Simulation summary

TiBr₂ + H → TiBr + HBr reaction with all species adsorbed on N/Ti-terminated TiN(100) / r2SCAN+rVV10//rev-vdW-DF2 (remark: the same calculation in rev-vdW-DF2 missed its lab check; freeing the products takes more than this barrier; probably too high; only an estimate, as no saddle converged; a reactant or product has no intact minimum) / E_act vs. separately adsorbed reactants 2.92 eV
elementary step CH₂C(C)O* + O* → CHC(C)O* + OH* on Mo(110) / r2SCAN+rVV10//rev-vdW-DF2 (remark: the same calculation in rev-vdW-DF2 missed its lab check) / E_act vs. separately adsorbed reactants 1.78 eV
elementary step WO₂Cl₂* + Zn* → WO₂Cl* + ZnCl* on W(110) / r2SCAN+rVV10//rev-vdW-DF2 (remark: the same calculation in rev-vdW-DF2 missed its lab check; a pose with a barely broken bond is lower; only an estimate, as no saddle converged) / E_act vs. separately adsorbed reactants 0.29 eV
RhCl(PF₃)₂* + AlI₂* → Rh(PF₃)₂* + AlClI₂* on RhAl(110) (Al/Rh termination) / RPBE//rev-vdW-DF2 (remark: a pose with a barely broken bond is lower; only an estimate, as no saddle converged; the top lies below the separated reactants or products) / E_act vs. separately adsorbed reactants -0.16 eV
reaction Rh(EtCp)* + O* → Rh* + cyclo[C(CH2CH3)(O)CHCHCHCH]* on Rh(111) / RPBE//rev-vdW-DF2 (remark: the saddle is only one stage's, and another may be higher; a much lower path may exist; DFT didn't follow the whole path) / E_act vs. separately adsorbed reactants 2.34 eV
AlH(CH₃)₂* + Ti(CH₃)Cl₃* ⟶ AlH(CH₃)₂Cl* + Ti(CH₃)Cl₂* step at the Al-terminated γ-TiAl (110) slab / r2SCAN+rVV10//rev-vdW-DF2 (remark: the same calculation in rev-vdW-DF2 missed its lab check; the slab's lower magnetic state isn't used) / E_act vs. separately adsorbed reactants 1.16 eV
elementary step C₂H₂* + O* → CHC* + OH* on Ir(111) / rev-vdW-DF2 (remark: this method missed its lab check) / E_act vs. separately adsorbed reactants 1.72 eV
the reaction CH3CH* + O* → CH2CH* + OH* on Ru(10-15) / optB88-vdW//rev-vdW-DF2 (remark: the same calculation in rev-vdW-DF2 missed its lab check) / E_act vs. separately adsorbed reactants 1.58 eV
Langmuir–Hinshelwood reaction of N₂H₄* with Br* yielding NH₂NH* and HBr* on N-terminated epsilon-TaN(101̄1) / r2SCAN+rVV10//rev-vdW-DF2 (remark: the same calculation in rev-vdW-DF2 missed its lab check) / E_act vs. separately adsorbed reactants 2.03 eV
Si₂H₆* + Cl* → SiH₃SiH₂* + HCl* on Si-terminated TaSi₂(101̄2) / optB88-vdW//rev-vdW-DF2 (remark: the same calculation in rev-vdW-DF2 missed its lab check; an adsorbate has partly split; a lower path, on which other bonds change too, may exist) / E_act vs. separately adsorbed reactants 2.03 eV
the reaction NH* + O* → OH* + N* on Cu(111) / optB88-vdW//rev-vdW-DF2 (remark: the same calculation in rev-vdW-DF2 missed its lab check) / E_act vs. separately adsorbed reactants 1.55 eV
Al(CH₃)₂Cl* + IrF₆* → Al(CH₃)₂ClF* + IrF₅* on IrAl(110) (Al/Ir termination) / rev-vdW-DF2 (remark: this method missed its lab check; the surface itself rearranges; further bonds break past the saddle) / E_act vs. separately adsorbed reactants 0.28 eV